Calculated properties

At the r2SCAN level, Nb substituting for Zr in ScZr4 (C2/m) (1 in 24) shows a ΔE_sub of 0.4 eV.
At the PBEsol level, the beta-TiCu4(100) surface (t_film = 6.7 Å) shows a surface formation energy of 2.0 J m⁻².
According to r2SCAN, a neutral Sn vacancy defect in zinc-blende tin monocarbide (32-atom cell, C-rich growth conditions) has an energy of formation of 7.2 eV.
According to r2SCAN+D3(BJ), a nanosheet of monoclinic USeO5 (P21/m) (N = 2 layers) has an average nearest-neighbor distance of 1.731 Å, an out-of-plane distance between the outermost atoms of 8.661 Å and an average spacing between adjacent layers of 5.359 Å.
According to HSE06, the tetragonal Ag3SiTe4(100) surface (I-42m) (t_film = 9.2 Å) (remark: doubtful) has a D(E) averaged from about 0.2 eV below to about 0.2 eV above E_F of 0.180 states/eV per atom.
At the HISS level, a nanosheet of monoclinic Ti2SnPtSe8 (C2/m) (1L) shows a CBM depth below vacuum of 5.1 eV.
According to PBEsol, a (101) slab of powellite (calcium molybdenum oxide) (t_film = 4.7 Å) has a CBM depth below vacuum of 2.9 eV.
At the PBEsol level, cubic Ti6PdSb (Pm-3) shows a D(E) averaged from about 0.4 eV below to about 0.4 eV above E_F of 1.140 states/eV per atom.
According to AM05, PdZn7 (Fm-3m) has a D(E) averaged from about 0.4 eV below to about 0.4 eV above E_F of 0.247 states/eV per atom.
According to PBEsol, the pyrite-type rhodium(IV) oxide(110) surface (t_film = 5.1 Å) has a work function of 5.6 eV.
According to r2SCAN+rVV10, a neutral Zn-on-Te antisite (site 1 of 2) in BeZnTe2 (Pmc21) (32-atom cell) has a total spin magnetic moment of the cell of 2 μB.
According to PBEsol, Nb6PtGe (Pm-3) has a D(E) averaged from about 0.4 eV below to about 0.4 eV above E_F of 1.189 states/eV per atom.
At the r2SCAN level, orthorhombic TaNbNi (Fddd) shows a lattice parameter along the a axis of 5.057 Å, a lattice parameter b of 8.431 Å, a lattice parameter c of 17.48 Å, a calculated density of 11.86 g/cm3, an average nearest-neighbor distance of 2.552 Å and a minimum atomic pair distance r_min of 2.458 Å.
At the MGGAC level, Nb on the Ti site in tetragonal TiCoPtAl (I-4m2) (1 out of 8) shows a D(E) averaged from about 0.4 eV below to about 0.4 eV above E_F of 0.571 states/eV per atom.
At the HSE06 level, monoclinic OsInO4 (P21/c) shows a maximum spin magnetic moment on a single atom of 2.242 μB.
At the PBEsol level, a neutral Al vacancy defect (site 2 of 2) in monoclinic Ti8Al4C3N (P2/m) (32-atom simulation cell, with respect to the elemental phases) shows an energy of formation of 3.1 eV.
According to SG4, Sn on the Mg site in zinc-blende magnesium selenide (F-43m) (1 out of 27) has a ΔE_sub of 2.5 eV.
At the rev-vdW-DF2 level, tetragonal La2Pd2PAsO2 (P4mm) shows a D(E) averaged from about 0.4 eV below to about 0.4 eV above E_F of 0.396 states/eV per atom.
According to r2SCAN+D3(BJ), a nanosheet of trigonal Ag2TeI6 (P-31m) (1L) has an ionization energy of 6.1 eV.
According to optB88-vdW, the tetragonal WRu2Ga(110) surface (P4/mmm) (t_film = 4.2 Å) (remark: doubtful: it includes the strain energy of another functional's geometry) has a surface formation energy of 2.2 J m⁻².
At the HISS level, the trigonal Pb2SnSSe2(11-20) surface (P-3m1) (t_film = 8.5 Å) shows an ionization energy of 4.8 eV.
At the r2SCAN+rVV10 level, HfNb3CN2 (Imm2) shows a theoretical bandgap of 0.0 eV.
At the PBEsol level, a neutral Cu vacancy defect in tetragonal NiCuZnAl (P4mm) (32-atom simulation cell, with respect to the elemental phases) shows an energy of formation of 0.6 eV.
According to r2SCAN, a neutral Te vacancy (site 2 of 6) in Ge3BiGaTe6 (Cm) (33-atom cell) has a D(E) averaged from about 0.4 eV below to about 0.4 eV above E_F of 0.295 states/eV per atom.
At the PBEsol level, the monoclinic ordered Cd0.25Zn0.75S(010) surface (Cm) (t_film = 3.9 Å) shows a surface formation energy of 0.4 J m⁻².
According to PBEsol, the monoclinic InGa2P3(100) surface (C2) (t_film = 5.9 Å) has a surface formation energy of 0.8 J m⁻².
At the GLLB-SC level, a nanosheet of monoclinic ordered HfS1.5Se0.5 (Pm) (1L) shows a theoretical bandgap of 1.9 eV.
According to r2SCAN+SOC, Li on the Cd site in monoclinic Ra2CdBi2 (C2/c) (1 out of 6) (remark: doubtful: it includes the strain energy of another functional's geometry) has a ΔE_sub of -0.7 eV.
At the HSE06 level, the tetragonal Y2Pt2In(100) surface (P4/mbm) (t_film = 7.7 Å) (remark: doubtful: it includes the strain energy of another functional's geometry) shows a surface formation energy of 1.5 J m⁻².
At the HISS level, the tetragonal Hf5Ru4Ni(101) surface (P4/mmm) (t_film = 12.5 Å) shows a work function of 3.6 eV.
At the PBEsol+DMFT level, HfCo2Ga (P63/mmc) shows a largest long-lived d-shell local moment in the paramagnetic state of 0.268 μB and a highest instantaneous on-site magnetic moment of the d electrons of 1.430 μB.
At the LDA level, N on the C site (next to 2 Nb and 2 Si) in monoclinic NbSi2C3 (Cm) (1 out of 15) (remark: doubtful: it includes the strain energy of another functional's geometry) shows a ΔE_sub of -2.6 eV.